Simulation summary

DFT-r2SCAN gives ZrAuGa2 (P4/mmm) a volume per atom of 17 Å³ per atom.
r²SCAN+rVV10 gives BaBi2S4 (P-6) an E above hull of 0.0 meV atom⁻¹, a cohesive energy per atom of 3.89 eV atom⁻¹, a ρ of 6.02 g/cc and a DFT+SOC formation energy of -0.991 eV atom⁻¹.
DFT-r2SCAN predicts that MgRhCuIn (F-43m) has a G-modulus of 36.5 GPa, a Young modulus of 99.7 GPa, a transverse contraction ratio of 0.36, a ρ of 8.10 g/cc, a bulk modulus of 123 GPa and an elastic anisotropy index Aᵁ of 6.2.
DFT-r2SCAN predicts that YAuSb2 (P4/nmm) has a ρλ along the worst axis of 38.8 ×10⁻¹⁶ Ω m².
r²SCAN+rVV10 predicts that Rb4NaCe3Se8 (R-3m) has an ωp of 0.09 eV, an RMS Fermi velocity of 0.08 ×10⁵ m/s, a product of resistivity and mean free path of 587 ×10⁻¹⁶ Ω m², a smallest principal plasma frequency of 0.01 eV, a maximum plasma frequency of 0.11 eV and a best-axis ρλ of 398 ×10⁻¹⁶ Ω m².
DFT-r2SCAN predicts that CaRuO3 (I4/mcm) has a magnetic polarization J of 0.41 T and a P(EF) of -100 %.
r²SCAN + spin-orbit coupling gives Sr2CaTe3 (Immm) a ΔSO of 0.86 eV, a valence-band spin-splitting energy of 0.00 meV, a spin-splitting coefficient αVB of 0.00 eV Å, a magnitude of the conduction-band spin splitting of 0.00 meV and a SOC-induced spin-splitting parameter α (conduction band) of 0.00 eV Å.
r²SCAN+U predicts that A-site-ordered perovskite NdCu3Fe4O12 has a minimum copper–oxygen bond distance d_min of 1.87 Å, a minimum iron–oxygen bond distance d_min of 2.00 Å and a minimum neodymium–oxygen bond distance d_min of 2.61 Å.
r²SCAN+rVV10 predicts that La4SiTe3 (I4/mmm) has an intensity reflection coefficient at 450 nm of 27 %, an intensity reflection coefficient at 550 nm of 30 %, an intensity reflection coefficient at 633 nm of 30 % and an intensity reflection coefficient at 650 nm of 30 %.
r²SCAN+rVV10 gives Ag(HF2)F2 (Cmcm) an E_f of -1.3 eV atom⁻¹.
DFT-HSE06 gives C8H11N5 (P-1) a calculated min. direct gap of 4.36 eV and a calculated band gap in the presence of spin-orbit coupling of 4.34 eV.
r²SCAN+U shifted to the HSE06 gap gives NiU3O10 (P-1) an index of refraction at 589 nm along a principal axis tilted 49° from a of 2.16, a principal refractive index at 589 nm (40° from b) of 2.22 and a principal index of refraction at λ = 589 nm with vibration direction 27° from c of 2.32.